r2SCAN+SOC run on Pd8Ge2Bi (C2/m) finished: DOS within ~0.4 eV of E_F = 0.391 states/eV per atom
r2SCAN meta-GGA run on YZnAl (P63/mmc) finished: a-axis lattice constant = 4.426 angstrom, cell parameter along the c axis = 7.313 angstrom, ρ = 4.853 g/cm³, mean nearest-neighbor separation = 2.751 angstrom, minimum first-shell distance around Al = 2.555 angstrom, maximum first-shell Al–neighbour separation r_max = 2.555 angstrom
r2SCAN meta-GGA run on CoLiN (Pmn2_1) finished: maximum first-shell Li–neighbour separation r_max = 1.999 angstrom
TPSSh run on NiSeBr (C2/m), in the unit cell of PdSeBr finished: calculated band gap = 1.13 eV
mBEEF run on InSbF6 (R-3) finished: directionally averaged hole effective mass (harmonic mean) = 3.766 m_e
vdW-DF2 run on CdPb4S3Se2 (I4/mmm), uniaxial strain ∥ [001]: -1.2% finished: calculated band gap = 0.36 eV
GGA-PBEsol run on Zn2Hg3Se5 (R3m) finished: formation enthalpy = -0.36 eV/atom
r2SCAN meta-GGA run on Al2CoIr2ReTi2 (P-4m2) (remark: without LO-TO splitting) finished: highest optical phonon frequency at Γ = 382 cm-1
HSE06 hybrid DFT run on full-Heusler Co2MnSi, -2.4% isotropic strain within the (001) plane finished: calculated band gap = 0.00 eV [measured: unstrained Co2MnSi (full-Heusler, Fm-3m): band gap 0 eV (metallic, no gap)]
GGA-PBEsol run on Co4PtFeMn4 (P4mm) finished: formation enthalpy = 0.04 eV/atom
rVV10 run on CaCrCoC2 (I-4m2), spins parallel (remark: doubtful) finished: magnetization M = 0.10 Bohr magnetons per atom
rVV10 run on CH7N7O4 (Pc), (001)-plane biaxial strain: +3.6%, cell clamped out of plane (remark: doubtful) finished: directionally averaged hole effective mass (harmonic mean) = 5.221 m_e
DFT-LDA run on RbIF (I4/mmm), in the unit cell of CsIF finished: calculated band gap = 1.29 eV
PET-MAD-S 1.6 (machine-learned potential) run on BiAgRbCs (Amm2) finished: V/N = 41.8 Å³ per atom
r2SCAN meta-GGA run on Al5Pt (P-3m1) finished: ρ = 5.830 g/cm³, mean nearest-neighbor separation = 2.708 angstrom, a-axis lattice constant = 2.881 angstrom, cell parameter along the c axis = 13.07 angstrom, average distance from the Pt site to its 6 nearest neighbors = 2.611 angstrom
HSE06 hybrid DFT run on AsTeCl, free-standing 2D crystal finished: calculated minimum direct band gap = 2.705 eV